First-principles data

FeSO$_{4}$·2H$_{2}$O [Pccn] / r²SCAN+U shifted to the HSE06 gap / long-wavelength limit of the optical refractive index n$_{∞}$ 1.62 / electronic part of the relative permittivity (ε$_{el}$) 2.62 / optical constant n at 589 nm 1.63 / Δn(λ → ∞) 0.021 / birefringence (λ = 589 nm) 0.022 / Abbe number (ν$_{d}$) 63